* In3Ga3P4Sb2 (Cm): MS-PBEl (remark: doubtful: it includes the strain energy of another functional's geometry) E_mix (ref. Ga3P2Sb and In3P2Sb, both Cm) 8.465 meV per atom